Calculations on the etch step (*O)2SiF(OH) + HCl(g) → (*O)SiClF(OH) + *OH (HCl breaking the Si-O back bond) on amorphous SiO2 slab with an areal density of 4.1 OH per nm² (site with one Si atom initially bonded to one F (1.59 Å) and three O (1.59, 1.61, 1.63 Å), 1.45 nm² surface cell) with transition-state theory on rev-vdW-DF2//r²SCAN+rVV10 (remark: r2SCAN+rVV10 missed its lab check on barriers; one patch of a glass that a learned potential made; one site of one small amorphous model; the reference surface relaxed to a lower form; the surface is metastable, as it has a lower form) yield a common logarithm of the reaction frequency per free site in s⁻¹ at 25 °C, gas supplied at 1 Torr of -14.9, a common logarithm of the reaction frequency per free site in s⁻¹ at 250 °C, gas supplied at 1 Torr of -7.6, a common logarithm of the reaction frequency per free site in s⁻¹ at 600 °C, gas supplied at 1 Torr of -3.7, a log10(k/s⁻¹) from the adsorbed state at 25 °C of -12.2, a log10(k/s⁻¹) from the adsorbed state at 250 °C of -1.7 and a log10(k/s⁻¹) from the adsorbed state at 600 °C of 3.8.
With harmonic transition-state theory on optB88-vdW//rev-vdW-DF2, we obtain for the elementary step SiHOH* + * → OH* + SiH* on tetragonal MoSi2(112) with Si termination (remark: the same calculation in rev-vdW-DF2 missed its lab check on barriers) a log10 kf(200 °C) in s⁻¹ of 8.3, a log10 kf(300 °C) in s⁻¹ of 9.0 and a log10 kf(400 °C) in s⁻¹ of 9.6.
With RPBE on rescaled PBEsol geometries, we obtain for Pt (platinum) in Fm-3m (remark: not checked against measurements) a bulk ballistic conductance per unit area along [110] at 300 K of 2.01 ×10¹⁵ S/m².
With ωB97M-V//ωB97X-D3(BJ), we obtain for dissociative electron capture by gaseous Ge(SiH3)3 to form the Ge(SiH3)2⁻ anion and neutral SiH3 (remark: not checked against measurements) a 0 K thermochemical threshold energy of 0.38 eV.